Simulation summary

Crystal & Space group & Method & Result \\
\hline
MoTaV$_{2}$P$_{4}$ & P-6m2 & MACE-MPA-0 (machine-learned potential) & c$_{44}$ 166.7 GPa \\
CsCl-type VMn & - & PBEsol & c$_{44}$ 98.44 GPa; polycrystalline Poisson's ratio ν (Hill average) 0.288; v$_{L}$ (polycrystal) 7.572 km/s; S-wave velocity of the polycrystalline material 4.132 km/s; θ$_{D}$ from elastic constants 607.4 K \\